Calculated properties

1. Sr$_{2}$Pd$_{2}$Ga$_{3}$ (C2/m): r2SCAN meta-GGA reflectivity (450 nm) 49 %, reflectivity (550 nm) 51 %, reflectivity (633 nm) 54 %, reflectivity (650 nm) 55 %
2. Y$_{6}$CuS$_{4}$ (Cmcm): r2SCAN meta-GGA Y 4d orbital occupancy per atom 2.1, centre of gravity of the occupied Y 4d states with respect to the Fermi energy -2.91 eV, Cu 3d orbital occupancy per atom 9.7, centre of gravity of the occupied Cu 3d states with respect to the Fermi energy -3.06 eV, S 3p orbital occupancy per atom 4.6, centre of gravity of the occupied S 3p states with respect to the Fermi energy -5.39 eV